Simulation summary

An O atom (bonded to 2 In, 1 Ga and 1 Zn; 3.58 Å from the defect) at interstitial H (charge -1; as a hydroxyl; nearest metals Ga at 2.2 Å, In at 2.5 Å, Zn at 2.6 Å, Ga at 2.7 Å and Ga at 2.8 Å) in amorphous InGaZnO4 quenched at 3 K/ps was studied in HSE06 on r²SCAN geometries (remark: such values missed their lab check; a learned potential made the glass; it may ionize in a larger cell; metals trap two of the electrons, and in HSE06 such forms are almost never as stable as charge +1; includes a lasting rearrangement of the glass), where its ¹⁷O quadrupole coupling constant (C_Q) equals 4.65 MHz.